compound & system & method & remark & surface distortion energy [eV] & deformation energy of the adsorbate [eV] & ΔE_int of the deformed adsorbate and slab [eV] & E_c^nl contribution to E_ads [eV] & ZPE change on adsorption [eV] & highest harmonic vibrational frequency of the adsorbate [cm⁻¹] \\
\hline
O2 on amorphous SiO2 carrying OSiMe3 and OH at 2.1 and 2.1 per nm², respectively & molecularly adsorbed at 0.69 per nm² & r2SCAN+rVV10 & one small patch, and a learned potential made the glass; the surface is metastable, as it has a lower form; at best metastable, as a reacted form is lower in r2SCAN+rVV10 & 0.00 & 0.00 & -0.19 & -0.12 & 0.01 & 1619 \\